Task: estimate the PBEsol result for tetragonal ordered ZnS0.4Te0.6 (I-4m2).
Answer: bulk modulus 59 GPa